## gas-phase insertion NbH3Cp2 + SiF2 → NbH2(SiHF2)Cp2
ωB97X-D3(BJ) results
Nb–H bond distance (reacting bond, first reactant): 1.74 Å
MBO of the reacting Nb–H bond in reactant 1: 0.85
Nb Hirshfeld charge (first reactant): 0.41 e